Computed values

trigonal Ga35CoN36 [No. 156]
functional: DFT (r2SCAN)
E_f: -0.6 eV atom⁻¹

monoclinic OsInO4 [No. 13]
functional: DFT (r2SCAN)
E_f: -1.4 eV atom⁻¹

monoclinic Ti32C16N16S [No. 8], nonmagnetic calculation
functional: DFT (r2SCAN)
E_f: -1.4 eV atom⁻¹

Sc17AlMo3O36 [P1]
functional: r2SCANh
E_f: -3.5 eV atom⁻¹